compound  space group  functional  result
PdPtCu2  No. 160  r2SCAN  formation energy per atom -0.12 eV/atom
Pb2AsI  No. 166  r2SCAN+rVV10  calculated energy gap including spin-orbit interaction 0.00 eV
Sr2(SeO4)F2  No. 15  r2SCAN  C11 91.1 GPa; C12 61.6 GPa; C13 45.8 GPa; C22 107 GPa; C23 48.9 GPa; C33 114 GPa
NiCuZn2  No. 59  r2SCAN  volume-normalized absorption cross section of a small nanosphere in water (400–700 nm) 20 μm²/μm³; volume-normalized absorption cross section of a small nanosphere in water (700–1350 nm) 4.5 μm²/μm³
Na2CeSbSe4  No. 10  r2SCAN+rVV10  formation energy per atom -1.33 eV/atom
TiVO4  Cmmm  r2SCAN+U  magnetization M 0.00 μB per atom
YTiCo2  No. 123  r2SCAN  interband part of Im ε(ω) at a photon energy of 3 eV 19; interband part of Im ε(ω) at a photon energy of 5 eV 8.5
LiEuCu2F8  No. 97  r2SCAN shifted to the HSE06 gap  direct absorption edge (α = 1 μm⁻¹) 4.17 eV; calculated E_onset − Eg 0.01 eV; direct absorption edge (α = 10 μm⁻¹) 4.19 eV; optical absorption coefficient for vertical transitions at a wavelength of 589 nm 0.00 per μm; limiting efficiency of a 0.5-micrometre-thick solar cell based on the direct absorption spectrum 0.0 %